Co2PGe (P-6m2, #187) by DFT (PBEsol) -> electronic density of states near the Fermi level (within about 0.2 eV) 0.575 states/eV per atom, average band velocity magnitude at EF 5.151 10⁵ m/s
Lu4IrAuAg2 (R-3m, #166) by DFT (PBEsol) -> electronic density of states near the Fermi level (within about 0.2 eV) 0.562 states/eV per atom